DFT results

DFT-r2SCAN run on single H trapped at an O vacancy in amorphous In–Si–O with an In:Si cation ratio of 5:1, mean over sites (remark: a learned potential made the glass; not checked against measurements; leaves out levels buried in the valence band, so may be too shallow; some of its traps are shallow in r2SCAN, and may ionise in a larger cell) finished: E_KS − E_CBM for the filled defect level, q = -1 = -0.13 eV
DFT-HSE06 run on extra H atom placed interstitially in amorphous In-Ga-Sn-Zn oxide with In:Ga:Sn:Zn = 2:1:1:2, mean over sites (remark: a learned potential made the glass; not checked against measurements; leaves out levels buried in the valence band, so may be too shallow; some of its traps are shallow in r2SCAN, and may ionise in a larger cell) finished: ε_KS − ε_CBM for the occupied defect state, charge -1, hydroxyl with two trapped electrons beside it = -0.71 eV
HSE06 (relaxed in HSE06) run on oxygen vacancy in amorphous mixed In–Sn oxide, metal ratio In:Sn = 9:1, mean over sites (remark: a learned potential made the glass; probably too shallow; leaves out levels buried in the valence band, so may be too shallow; some of its traps are shallow in r2SCAN, and may ionise in a larger cell) finished: E_KS − E_CBM for the filled defect level, q = 0 = -0.81 eV
HISS run on an O vacancy holding one H in amorphous Sn-Zn oxide (Sn:Zn = 1:2), mean over sites (remark: a learned potential made the glass; not checked against measurements; leaves out levels buried in the valence band, so may be too shallow; some of its traps are shallow in r2SCAN, and may ionise in a larger cell) finished: E_KS − E_CBM for the filled defect level, q = -1 = -1.60 eV
HSE06 (relaxed in HSE06) run on interstitial H in amorphous In-Sn oxide (In:Sn = 5:1), mean over sites (remark: a learned potential made the glass; not checked against measurements; leaves out levels buried in the valence band, so may be too shallow; some of its traps are shallow in r2SCAN, and may ionise in a larger cell) finished: ε_KS − ε_CBM for the occupied defect state, charge -1, hydroxyl with two trapped electrons beside it = -0.84 eV